First-principles data

- PbSn2O6 [Pbcn, #60], (110) surface plane: r²SCAN specific surface energy 1.3 J/m²
- Li2MgSnTe4 [I-4, #82], (101) surface plane: r²SCAN+rVV10 (remark: may be polar) specific surface energy 0.5 J/m²
- Ga2O2NCl5 [P-1], (011) surface: r²SCAN+rVV10 specific surface energy 0.1 J/m²
- Mg3As2 [Fdd2], (011) surface: r²SCAN+rVV10 specific surface energy 0.7 J/m²
- KZn2Sb2 [I4/mmm], (103) surface: r²SCAN specific surface energy 0.3 J/m²
- Y2Cu3Zn14 [R-3m, #166], (01-12) surface plane: r²SCAN specific surface energy 1.4 J/m²
- RuBe3 [Pnma, #62], (110) surface plane: r²SCAN specific surface energy 2.8 J/m²
- BaSn7S8 [R3, #146], (0001) surface plane: r²SCAN+rVV10 specific surface energy 0.4 J/m²
- Ga2OCl4 [P-1, #2], (10-1) surface plane: r²SCAN+rVV10 specific surface energy 0.2 J/m²
- Mg8Ni3Mn2O13 [P1], (21-2) surface: r²SCAN+U specific surface energy 1.0 J/m²
- Al2CO [I-42d], (213) surface: r²SCAN (remark: may be polar) specific surface energy 2.4 J/m²
- Bi2Ge2O7 [P2_1/c, #14], (10-2) surface plane: r²SCAN specific surface energy 0.3 J/m²
- Cd2AsI [I-42d, #122], (110) surface plane: r²SCAN+rVV10 specific surface energy 0.4 J/m²
- CaSnBi2 [I-42d], (114) surface: r²SCAN (remark: perhaps lowered by a distortion) specific surface energy 0.2 J/m²
- In2PN [I-42d, #122], (110) surface plane: r²SCAN specific surface energy 1.0 J/m²
- LaCuO3 [C2/c, #15], (111) surface plane: r²SCAN+U specific surface energy 0.8 J/m²
- YInSn2 [P4/mmm, #123], (212) surface plane: GGA-PBEsol specific surface energy 0.7 J/m²
- NiPtS2Cl2 [P-3m1, #164], (10-16) surface plane: r²SCAN+rVV10 specific surface energy 0.6 J/m²
- Cs4PrDy2BiSeS7 [Cm, #8], (001) surface plane: r²SCAN specific surface energy 0.4 J/m²
- Mg4Se3S [R-3m], (01-15) surface: r²SCAN+rVV10 specific surface energy 0.7 J/m²
- Nb12SnGe3 [R-3c, #167], (41-50) surface plane: r²SCAN specific surface energy 2.1 J/m²
- Bi2CdO4 [P42/mbc], (210) surface: r²SCAN specific surface energy 0.5 J/m²
- NiAs-type BaO [P63/mmc], (11-24) surface: r²SCAN specific surface energy 0.5 J/m²
- chalcopyrite CuBSe2 [I-42d], (102) surface: r²SCAN+rVV10 specific surface energy 0.6 J/m²